Computed values

At the r2SCAN+rVV10 level, triclinic Na2AgICl6 in No. 1 shows a distance to the next valence band of 0.70 eV.
At the r2SCAN+rVV10 level, Cs2InSb in Amm2 shows a distance to the next valence band of 0.63 eV.
According to r2SCAN meta-GGA, orthorhombic Ce(IO3)2F2 in No. 33 has a distance to the next valence band of 0.00 eV.
According to r2SCAN meta-GGA, Au3P11 in Cm has a distance to the next valence band of 0.43 eV.